Within r²SCAN+rVV10, SnReS4 (space group C2/m) is found to have a smallest first-neighbour distance of rhenium of 2.410 Å and a longest Re bond length in the first coordination shell of 2.440 Å.